Compound & Symmetry & Method & Atomic volume [A^3/atom] \\
\hline
La$_{5}$Rh$_{3}$ & #2 & DFT (r2SCAN) & 29 \\